DFT results

NaTi5Se8 (C2/m) by HSE06 → computed band-gap energy 0.4 eV
Al<sub>3</sub>Ti<sub>4</sub>Sc<sub>2</sub>C<sub>3</sub> (#15) by r2SCAN → volume per atom 15 Å^3/atom
UBaCl<sub>6</sub> (#148) by r2SCAN+U → average electron effective mass 37.00 m_e
Ga<sub>4</sub>MgS<sub>7</sub> (#31) by r2SCAN → B/G ratio 1.41, speed of sound (longitudinal) 4.25 km/s, transverse wave speed c<sub>T</sub> 2.57 km/s, Debye sound velocity v<sub>D</sub> 2.84 km/s, Debye temp. 294 K, lower limit of lattice thermal conductivity 0.63 W/m·K